First-principles data

At the r2SCAN (VASP, on a learned potential's structure, cutoff ev: 450, mesh ang: 32, semicore: True) level, the Ru(11-22) GB with O_i at site 3 shows a segregation energy per defect of -0.31 eV and a γ_GB of 0.58 J m-2.
According to r2SCAN (our DFT code, on a learned potential's structure, lead ang: 30, mesh ang: 28, transmission mesh ang: 130), a Σ9(114) grain boundary in Mo with S at interstitial site 2 has a specific resistance AR of 1.149 fΩ m².
At the DFT (r2SCAN) level, Al_Si at the a-Ti0.50Si0.50/Si contact (plane 3, site 3, 4 Si neighbours, wide sample 3) shows a volume expansion caused by the dopant of 3.63 Å³, a remaining energy difference once the dopant is removed of -0.00059 eV and an absolute value of the volume change that persists after the dopant is removed of 0.18 Å³.
At the r2SCAN (our DFT code, unrelaxed) level, the As-on-Si defect in atomic layer 3 (site 1, next to 4 Si atoms) of the Si/amorphous Ti0.33Si0.67 junction, sample 4 shows an energy of segregation from the bulk of -0.49 eV and a change in electron Schottky barrier height of -0.782 eV.
At the DFT (r2SCAN) level, substitutional In on Si site 3 (4 Ti and 3 Si neighbors) in layer 1 of the a-Ti0.50Si0.50/Si interface (sample 3) shows a volume expansion caused by the dopant of 9.66 Å³, a remaining energy difference once the dopant is removed of 0.00063 eV and an absolute value of the volume change that persists after the dopant is removed of 0.10 Å³.
At the the mean of r2SCAN and BEEF-vdW level, oxygen adsorbed on a single atomic layer of aluminum on molybdenum (110) shows a ΔE_ads(O, θ = 1/4 ML) of -4.44 eV, a differential E_ad of O (θ from 1/4 to 1/2 ML) of -4.38 eV, an incremental adsorption energy of O from 1/2 to 1 ML coverage of -4.94 eV, a work-function change Δφ at 1/4 monolayer of 0.06 eV, a perpendicular O vibrational frequency at 1/4 ML of 449 cm-1 and an energy to exchange the top two layers with adsorbed oxygen of 0.79 eV per atom.
According to kinetic Monte Carlo on r2SCAN (VASP), chemisorbed oxygen on Ti(0001) dosed at 300 K with 1000 L of O2 has an O coverage of 1 ML.
At the HSE06 (CP2K, on relaxed structures, auxiliary basis: admm-tz2p) level, Si hopping along Si⁰-Si²⁺-O at a Si(001)/SiO2 interface, model B (entry 46: Si-Si 2.34 Å, Si-O-Si 150°) at +1.4% strain shows a form. energy w.r.t. the atom in c-Si of 4.52 eV.
According to r2SCAN (VASP), oxygen on Rh(111), after 100 L of O2 at 600 K has a differential adsorption energy of atomic oxygen at the coverage reached of -1.55 eV and an average E_ads of O of -1.83 eV.
According to DFT (r2SCAN), the Ga dopant occupying Si site 1 in layer 3 of an amorphous Ti0.50(Si,Ge)0.50 contact to Si0.5Ge0.5 (2 Ge and 2 Si nearest neighbors, sample 2) has a volume expansion caused by the dopant of -3.61 Å³, a remaining energy difference once the dopant is removed of 0.0032 eV and an absolute value of the volume change that persists after the dopant is removed of 1.1 Å³.
According to r2SCAN (VASP), O2 on Pt(111), with oxygen at 3/8 ML, away from the pair has an O2 dissociation barrier of 0.54 eV, a dissociative adsorption energy of O2 of -0.66 eV and a work function of the surface before the arrival of O2 of 6.00 eV.
According to r2SCAN (VASP, free layers: 2, k points: 12, layers: 6, spin orbit: False), oxygen adsorbed on a single atomic layer of technetium on osmium (0001) has a ΔE_ads(O, θ = 1/4 ML) of -3.92 eV and a perpendicular O vibrational frequency at 1/4 ML of 523 cm-1.
At the r2SCAN (our DFT code, unrelaxed, k points: 4) level, an amorphous Ti0.50(Si,Ge)0.50 contact on Si0.5Ge0.5 (sample 10) with the Ge atom at site 2 of layer 1 (coordinated to 3 Ti, 2 Ge and 1 Si) replaced by Al shows an energy of segregation from the bulk of -0.14 eV and a change in electron Schottky barrier height of 0.111 eV.
According to LDA (SIESTA, on a learned potential's structure, basis: double-ζ polarised, mesh ang: 28, reach ang: 12, transmission mesh ang: 130), a Σ3(112) grain boundary in Ir with Si in hole 1 has a specific resistance AR of 0.573 fΩ m².
According to r2SCAN (VASP, relaxed, k points: 4), a-Ti0.50(Si,Ge)0.50/Si0.5Ge0.5 contact sample 16 with interstitial B in the film (site 2, neighbors: 3 Ti, 2 Ge, 4 Si) has an energy of segregation from the bulk of -0.1 eV, a change in electron Schottky barrier height of -0.087 eV and a volume expansion caused by the dopant of 1.72 Å³.
According to DFT (r2SCAN), P substituting for Si in the film (site 1, 2 Ti and 2 Si neighbors) of the amorphous Ti0.50Si0.50/Si contact (wide sample 9) has a volume expansion caused by the dopant of -2.25 Å³, a remaining energy difference once the dopant is removed of 0.0030 eV and an absolute value of the volume change that persists after the dopant is removed of 1.2 Å³.
According to the mean of r2SCAN and BEEF-vdW, a +1%-strained molybdenum (110) surface with adsorbed O atoms has a ΔE_ads(O, θ = 1/4 ML) of -4.29 eV, a differential E_ad of O (θ from 1/4 to 1/2 ML) of -3.99 eV, an incremental adsorption energy of O from 1/2 to 1 ML coverage of -3.46 eV, a work-function change Δφ at 1/4 monolayer of 0.03 eV, a perpendicular O vibrational frequency at 1/4 ML of 474 cm-1 and an energy to exchange the top two layers with adsorbed oxygen of 0.00 eV per atom.
At the r2SCAN (VASP, four layers) level, oxygen on a monolayer of Ir on Pd(111) at +0.5% strain shows a ΔE_ads(O, θ = 1/4 ML) of -2.37 eV and a work-function change Δφ at 1/4 monolayer of 0.11 eV.
At the RPA (VASP, free layers: 2, k points: 12, layers: 4) level, an oxygen adlayer on a Ni(111) slab at +2% strain with the second metal layer replaced by Cu shows a ΔE_ads(O, θ = 1/4 ML) of -2.68 eV.
At the r2SCAN (CP2K, relaxed, force limit: 0.025) level, Si hopping along O-Si⁴⁺-NH(for O) at a Si(001)/SiO2 interface, model A (around 19: Si-O-Si 144° and 155°) shows a hop reaction energy (E_FS − E_IS) of 0.770 eV.
At the DFT (r2SCAN) level, P for Si in the film (site 6, with 9 Ti as neighbours) at a contact of amorphous Ti0.62(Si,Ge)0.38 on Si0.5Ge0.5, sample 1 shows a volume expansion caused by the dopant of -0.651 Å³, a remaining energy difference once the dopant is removed of 0.00 eV and an absolute value of the volume change that persists after the dopant is removed of 0.037 Å³.
According to r2SCAN (our DFT code, on a learned potential's structure, mesh ang: 45), a Σ = 19 (331) grain boundary in Rh with S inserted into cavity 1 has a segregation energy per defect of -1.42 eV and a γ_GB of -0.15 J m-2.
At the r2SCAN (our DFT code, on a learned potential's structure, mesh ang: 24, spin orbit: True) level, a Σ11(113) Ir GB with O inserted interstitially at position 1 shows a segregation energy per defect of -1.65 eV and a γ_GB of -1.59 J m-2.
According to r2SCAN (VASP, on a learned potential's structure, mesh: 2), the K jump across Si(II)-O-Si(IV) bridge no. 15 (bond angle 142°) in model A of the SiO2/Si(001) interface has a form. energy w.r.t. the atom in c-Si of -6.19 eV.